{"compound": "MoRuIrO6", "space_group": "No. 164", "method": "DFT-HSE06", "net magnetic moment μ [μB per atom]": 0.2}
{"compound": "HfV2C2", "space_group": "No. 166", "system": "+3% [11-20] uniaxial strain, lateral dimensions fixed", "method": "MVS", "mean density of states in a window of roughly ±0.2 eV centred on E_F [states/eV per atom]": 0.412}
{"compound": "Mo3MnAl2C2", "space_group": "P3m1", "method": "PET-OMat-S (machine-learned potential)", "E_form [eV per atom]": -0.2}
{"compound": "CoPtNi6", "space_group": "No. 187", "method": "DFT-PBEsol", "E_form [eV per atom]": 0.0}